{"compound": "RuSi (ruthenium monosilicide)", "space_group": "Pm-3m", "system": "La in solid solution, rich limits from the elemental reference phases or the onset of spontaneous vacancy formation, neglecting secondary compound phases", "method": "PBEsol on r2SCAN geometries", "remark": "the same calculation in r2SCAN missed its lab check; this route is in doubt", "equilibrium activation energy of diffusion by Ru vacancies, from its most stable site (Ru-rich) [eV]": 6.93, "equilibrium activation energy of diffusion by Ru vacancies, from its most stable site (Si-rich) [eV]": 4.17}
{"compound": "Ru2Al3", "space_group": "I4/mmm", "system": "dissolved V, rich limits set by the pure elements or spontaneous vacancies, ignoring other compounds", "method": "PBEsol on r2SCAN geometries", "remark": "the same calculation in r2SCAN missed its lab check; this route is in doubt", "equilibrium activation energy of diffusion by Ru vacancies, from its most stable site (Ru-rich) [eV]": 7.66, "equilibrium activation energy of diffusion by Ru vacancies, from its most stable site (Al-rich) [eV]": 3.89}
{"compound": "RuAl (ruthenium monoaluminide)", "space_group": "Pm-3m", "system": "Be in solid solution, rich limits from the elemental reference phases or the onset of spontaneous vacancy formation, neglecting secondary compound phases", "method": "optB86b-vdW on r2SCAN geometries", "remark": "the same calculation in r2SCAN missed its lab check; this route is in doubt", "equilibrium activation energy of diffusion by Ru vacancies, from its most stable site (Ru-rich) [eV]": 4.47, "equilibrium activation energy of diffusion by Al vacancies, from its most stable site (Ru-rich) [eV]": 5.29, "equilibrium activation energy of diffusion by Ru vacancies, from its most stable site (Al-rich) [eV]": 2.47, "equilibrium activation energy of diffusion by Al vacancies, from its most stable site (Al-rich) [eV]": 8.31}